Computed values

F segregated at the Σ3 (111)[1-10] symmetric tilt grain boundary in fcc Rh, most stable solute configuration, Γ = 1/0.75 atoms/nm²; r²SCAN; shortest F-Rh distance from the solute 2.31 Å; Bader charge of the F solute -0.69 e; Voronoi volume of the F solute 13.7 Å³
F at the coincidence interface between Rh(111) and bilayer graphene, most stable site, one solute atom per 0.81 nm², matched at 13:16 surface cells, rotated by 13.9°, graphene strained by -1.6% and -1.6%; r2SCAN+rVV10 (remark: an idealized interface, with no sites tried inside the graphene); shortest F-Rh distance from the solute 2.15 Å; shortest F-C distance from the solute 2.33 Å; Bader charge of the F solute -0.67 e; Voronoi volume of the F solute 13.8 Å³